Calculated properties

SiLaON glass (37.1 at.% Si, 3.2 at.% La, 20.9 at.% O and 38.8 at.% N) by r²SCAN+rVV10 (remark: a learned potential made the glass) -> c_v (harmonic, 500 K) 0.826 J g⁻¹ K⁻¹, c_v (harmonic, 600 K) 0.883 J g⁻¹ K⁻¹
bismuth germanium tellurium oxide glass (Bi0.44Ge0.05Te0.51O1.78) by r²SCAN+rVV10 (remark: a learned potential made the glass) -> c_v (harmonic, 100 K) 0.159 J g⁻¹ K⁻¹, c_v (harmonic, 150 K) 0.211 J g⁻¹ K⁻¹, c_v (harmonic, 200 K) 0.248 J g⁻¹ K⁻¹, c_v (harmonic, 250 K) 0.276 J g⁻¹ K⁻¹, c_v (harmonic, 300 K) 0.295 J g⁻¹ K⁻¹, c_v (harmonic, 400 K) 0.321 J g⁻¹ K⁻¹
amorphous Zn56In44 oxide by r²SCAN+rVV10 (remark: a learned potential made the glass) -> c_v (harmonic, 100 K) 0.198 J g⁻¹ K⁻¹, c_v (harmonic, 150 K) 0.282 J g⁻¹ K⁻¹, c_v (harmonic, 200 K) 0.344 J g⁻¹ K⁻¹, c_v (harmonic, 250 K) 0.388 J g⁻¹ K⁻¹, c_v (harmonic, 300 K) 0.419 J g⁻¹ K⁻¹, c_v (harmonic, 400 K) 0.456 J g⁻¹ K⁻¹
HfLaON glass (25.1 at.% Hf, 15.4 at.% La, 31.5 at.% O and 27.9 at.% N) by r²SCAN+rVV10 (remark: a learned potential made the glass) -> c_v (harmonic, 100 K) 0.128 J g⁻¹ K⁻¹, c_v (harmonic, 150 K) 0.179 J g⁻¹ K⁻¹, c_v (harmonic, 200 K) 0.216 J g⁻¹ K⁻¹, c_v (harmonic, 250 K) 0.244 J g⁻¹ K⁻¹, c_v (harmonic, 300 K) 0.263 J g⁻¹ K⁻¹, c_v (harmonic, 400 K) 0.288 J g⁻¹ K⁻¹
amorphous Si26Ag16S58 by r²SCAN+rVV10 (remark: a learned potential made the glass) -> c_v (harmonic, 500 K) 0.542 J g⁻¹ K⁻¹, c_v (harmonic, 600 K) 0.552 J g⁻¹ K⁻¹
tantalum lanthanum oxide glass (Ta0.58La0.42O2.08) by r²SCAN+rVV10 (remark: a learned potential made the glass) -> c_v (harmonic, 100 K) 0.141 J g⁻¹ K⁻¹, c_v (harmonic, 150 K) 0.200 J g⁻¹ K⁻¹, c_v (harmonic, 200 K) 0.244 J g⁻¹ K⁻¹, c_v (harmonic, 250 K) 0.277 J g⁻¹ K⁻¹, c_v (harmonic, 300 K) 0.301 J g⁻¹ K⁻¹, c_v (harmonic, 400 K) 0.333 J g⁻¹ K⁻¹
Hf-Lu-O glass (cation ratio Hf:Lu = 87:13) by r²SCAN+rVV10 (remark: a learned potential made the glass) -> c_v (harmonic, 100 K) 0.116 J g⁻¹ K⁻¹, c_v (harmonic, 150 K) 0.170 J g⁻¹ K⁻¹, c_v (harmonic, 200 K) 0.212 J g⁻¹ K⁻¹, c_v (harmonic, 250 K) 0.244 J g⁻¹ K⁻¹, c_v (harmonic, 300 K) 0.268 J g⁻¹ K⁻¹, c_v (harmonic, 400 K) 0.297 J g⁻¹ K⁻¹
AlZrLaON glass (18.8 at.% Al, 12.1 at.% Zr, 8.2 at.% La, 52.9 at.% O and 7.9 at.% N) by r²SCAN+rVV10 (remark: a learned potential made the glass) -> c_v (harmonic, 500 K) 0.587 J g⁻¹ K⁻¹, c_v (harmonic, 600 K) 0.610 J g⁻¹ K⁻¹
non-crystalline Zr-Cu-Ta-P (31 at.% Cu, 19 at.% Ta and 18 at.% P, balance Zr) by DFT (r2SCAN) (remark: a learned potential made the glass) -> c_v (harmonic, 100 K) 0.175 J g⁻¹ K⁻¹, c_v (harmonic, 150 K) 0.220 J g⁻¹ K⁻¹, c_v (harmonic, 200 K) 0.242 J g⁻¹ K⁻¹, c_v (harmonic, 250 K) 0.254 J g⁻¹ K⁻¹, c_v (harmonic, 300 K) 0.262 J g⁻¹ K⁻¹, c_v (harmonic, 400 K) 0.270 J g⁻¹ K⁻¹
non-crystalline Fe-B-P (19 at.% B and 10 at.% P, balance Fe) by DFT (r2SCAN) (remark: a learned potential made the glass) -> c_v (harmonic, 500 K) 0.522 J g⁻¹ K⁻¹, c_v (harmonic, 600 K) 0.531 J g⁻¹ K⁻¹
amorphous Ge48Se32Te20 by r²SCAN+rVV10 (remark: a learned potential made the glass) -> c_v (harmonic, 100 K) 0.213 J g⁻¹ K⁻¹, c_v (harmonic, 150 K) 0.249 J g⁻¹ K⁻¹, c_v (harmonic, 200 K) 0.266 J g⁻¹ K⁻¹, c_v (harmonic, 250 K) 0.274 J g⁻¹ K⁻¹, c_v (harmonic, 300 K) 0.279 J g⁻¹ K⁻¹, c_v (harmonic, 400 K) 0.284 J g⁻¹ K⁻¹
SiN0.205 glass (mass density 2.543 g cm⁻³) by r²SCAN+rVV10 (remark: a learned potential made the glass) -> c_v (harmonic, 100 K) 0.267 J g⁻¹ K⁻¹, c_v (harmonic, 150 K) 0.430 J g⁻¹ K⁻¹, c_v (harmonic, 200 K) 0.556 J g⁻¹ K⁻¹, c_v (harmonic, 250 K) 0.650 J g⁻¹ K⁻¹, c_v (harmonic, 300 K) 0.718 J g⁻¹ K⁻¹, c_v (harmonic, 400 K) 0.805 J g⁻¹ K⁻¹
Zn-Hf-O glass (cation ratio Zn:Hf = 80:20) by r²SCAN+rVV10 (remark: a learned potential made the glass) -> c_v (harmonic, 100 K) 0.197 J g⁻¹ K⁻¹, c_v (harmonic, 150 K) 0.276 J g⁻¹ K⁻¹, c_v (harmonic, 200 K) 0.336 J g⁻¹ K⁻¹, c_v (harmonic, 250 K) 0.379 J g⁻¹ K⁻¹, c_v (harmonic, 300 K) 0.409 J g⁻¹ K⁻¹, c_v (harmonic, 400 K) 0.447 J g⁻¹ K⁻¹
boron calcium silicon oxide glass (B0.69Ca0.21Si0.1O1.445) by r²SCAN+rVV10 (remark: a learned potential made the glass) -> c_v (harmonic, 500 K) 1.09 J g⁻¹ K⁻¹, c_v (harmonic, 600 K) 1.17 J g⁻¹ K⁻¹
B0.059C0.941:H glass (15 at.% H, mass density 1.950 g cm⁻³) by r²SCAN+rVV10 (remark: a learned potential made the glass) -> c_v (harmonic, 500 K) 1.41 J g⁻¹ K⁻¹, c_v (harmonic, 600 K) 1.60 J g⁻¹ K⁻¹
Si-C-H-O glass (19 at.% C, 16 at.% H and 7 at.% O, balance Si, mass density 2.457 g cm⁻³) by r²SCAN+rVV10 (remark: a learned potential made the glass) -> c_v (harmonic, 500 K) 1.00 J g⁻¹ K⁻¹, c_v (harmonic, 600 K) 1.06 J g⁻¹ K⁻¹